formula, case, method, remark, abs(E_vac(top face) − E_vac(bottom face)) [eV]
free-standing β-Ga2O3 (100) slab (C2/m phase) with 6 cation layers, "indexed on a 12.2 × 3.0 × 5.8 Å cell, 2×1 cell, with 2 NH3 taken up on each face per 35 Å² cell", PBEsol on r2SCAN+rVV10 geometries, not checked against measurements; some molecules are loosely bound and turn easily; sensitive to the arrangement of H, 0.00